Within r2SCAN+D3(BJ), CClP (space group I4mm) (pressure: 1.5 GPa) is found to have an average volume per atom of 26.4 Å³ per atom.
Within PBEsol, SnGe11Si2 (space group R3m) (pressure: 4 GPa) is found to have an average volume per atom of 21.9 Å³ per atom.
Within r2SCAN, the strontium palladium iron phosphide SrPdFeP2 (space group F222) (in the unit cell of SrPdFeAs2) is found to have a calculated electronic band gap of 0.00 eV.
ordered Mg1.5Zn0.5PbS2Se (space group P1) (+1.5% biaxial strain parallel to (001)) was studied in TPSSh, where its calculated direct gap Eg,dir equals 2.797 eV.
Within PET-OMAD-S (machine-learned potential), the calcium titanium nitride CaTiN2 (space group I4_1/amd) is found to have an enthalpy of formation of -1.39 eV per atom.
Within r2SCAN, TlAlPAs (space group Pmm2) is found to have an enthalpy of formation of -0.24 eV per atom.
Within TPSS, the niobium vanadium nitride NbVN2 (space group Pmm2) is found to have a calculated electronic band gap of 0.00 eV.
Within ωB97X, Ca2UAs2O10 (space group C2/m) is found to have a calculated electronic band gap of 9.64 eV.
intermetallic LuPdAl (space group Pnma) (under uniaxial strain of -3% in the [001] direction) was studied in r2SCAN, where its density of electronic states g(E) within roughly 0.4 eV on either side of the Fermi level equals 0.428 states/eV per atom, its strain energy equals 4.673 meV atom⁻¹ and its uniaxial stress (tension positive) equals -2.717 GPa.
intermetallic FeIr2Al3 (space group P4/mmm) was studied in PBEsol, where its spin polarisation of the electronic states near the Fermi level equals -22.65 %, its modulus of rigidity (Hill average) equals 137.1 GPa, its Hill Young's modulus EH equals 343.6 GPa, its c11 equals 401.8 GPa, its c12 equals 145.3 GPa and its c13 equals 148.1 GPa.
Within PET-OMAD-S+D3(BJ) (machine-learned potential), the strontium lead magnesium hydride SrPbMgH6 (space group P3m1) (+2.4% shear, axes [0001] and [1-100]) is found to have a strain energy of 0.630 meV atom⁻¹ and a shear stress of 0.773 GPa.
Within r2SCAN, Ag3PO4 (silver phosphate) (space group P-43m) is found to have an enthalpy of formation of -1.23 eV per atom. When Ag3PO4 (cubic, P-43n) is measured, the formation enthalpy is -990 kJ/mol (298 K).
ordered Mg0.5Zn0.5S0.5Se0.5 (space group Pm) (-1.6% biaxial strain parallel to (001)) was studied in PBEsol (remark: without LO-TO splitting), where its highest phonon wavenumber at q = 0 (without LO–TO splitting) equals 366 1/cm.
Within PBEsol, ScAu4Sn (space group F-43m) is found to have an average volume per atom of 19.4 Å³ per atom.
WMo2S2Se4 (space group Cm) (-2.4% biaxial strain parallel to (001)) was studied in HSE06+D3, where its longest Se bond length in the first coordination shell equals 2.525 Å and its strain along the (001) plane normal equals 1.666 %.
Within HSE12s, the vanadium platinum sulfide VPt2S6 (space group P-3m1) (pressure: 8 GPa) is found to have a calculated electronic band gap of 0.00 eV.
the sodium indium bismuth iodide Na2InBiI6 (space group R3) (+0.5% biaxial strain parallel to (0001)) was studied in HSE06, where its strain along the (0001) plane normal equals -0.583 %.
Within optPBE-vdW, intermetallic ScV2 (space group P6/mmm) (+3% biaxial strain parallel to (0001)) is found to have a density of electronic states g(E) within roughly 0.2 eV on either side of the Fermi level of 1.036 states/eV per atom, an average band velocity magnitude at EF of 2.676 10⁵ m/s, a strain energy of 20.87 meV atom⁻¹ and an average in-plane stress (tensile positive) of 6.660 GPa.
Within r2SCAN, BaCaTi2O6 (space group Amm2) (+3% biaxial strain in the (010) plane) is found to have an average volume per atom of 12.8 Å³ per atom.
Within PBEsol, SnB2VO6 (space group R-3) (-2.4% axial strain along [0001] at fixed cross-section) is found to have a magnetic moment of 0.10 Bohr magnetons per atom.
MnFe3PtNi3 (space group Imm2) (+1% biaxial strain in the (001) plane) was studied in PBEsol, where its density of electronic states g(E) within roughly 0.2 eV on either side of the Fermi level equals 1.008 states/eV per atom, its spin polarisation of the electronic states near the Fermi level equals -2.52 %, its maximum local spin moment equals 2.752 Bohr magnetons, its strain energy equals 1.780 meV atom⁻¹ and its average in-plane stress (tensile positive) equals 2.245 GPa.
Within r2SCAN+SOC, the manganese actinium oxide MnAc2O4 (space group I4/mmm) is found to have a magnetic moment of 0.66 Bohr magnetons per atom.
intermetallic MnSn (space group C2/m) was studied in PBEsol+DMFT, where its max. long-lived d moment (PM state) equals 3.222 Bohr magnetons and its largest instantaneous d-shell magnetic moment equals 3.439 Bohr magnetons.
Within PET-OMat-S (machine-learned potential), MgSnPSb (space group I2_12_12_1) is found to have an enthalpy of formation of -0.19 eV per atom.